DFT results

Calculations on LiMgCo2Mn4S8 (space group #111) with r²SCAN yield an average volume per atom of 20.3 A^3/atom.
Calculations on Mn2ThO6 (space group #162) with r2SCAN+U yield an average volume per atom of 11.8 A^3/atom.
Calculations on Nb2SeS2 (space group P21/m) with optB88-vdW yield an average volume per atom of 19.3 A^3/atom.
Calculations on InPaO4 (space group #15) with r²SCAN yield an average volume per atom of 12.9 A^3/atom.